First-principles data

formula	space group	case	method	remark	result
Sr2CaRuO6	Fm-3m	-	DFT (r2SCAN)	not the ground state	ΔHf -2.36 eV per atom
NbPt2	-	thin film exposing the (110) face, approx. thickness 10 Å, Hf instead of the outermost Nb	DFT (r2SCAN)	-	electron work function 4.49 eV
Hf2ZrRhAu2Al3	Amm2, No. 38	-	DFT (r2SCAN)	-	mean atomic volume 17.8 Å³/atom
RbMgAs	P4/nmm, No. 129	-	DFT (r2SCAN)	-	me* 0.16 m_e
ordered NbAs0.5P0.5	C2, No. 5	neutral Nb vacancy (site 2 of 4), 36-atom supercell, referenced to the pure elements	DFT (PBEsol)	doubtful	ΔEf 4.36 eV
BaRhPdSb2	P4/nmm, No. 129	(100) slab, thickness t = 7.0 Å	DFT (PBEsol)	-	N(E) within ~0.2 eV of EF 0.817 states/eV per atom
CaPd7	Fm-3m	neutral Pd vacancy (next to 12 Pd), 32-atom cell, Pd-rich	DFT (r2SCAN)	-	ΔEf 2.00 eV
PbSn5Se6	C2/m, No. 12	(010) slab, thickness t = 19.0 Å	hybrid DFT (HSE06)	doubtful: it includes the strain energy of another functional's geometry	E_surf 0.28 J/m2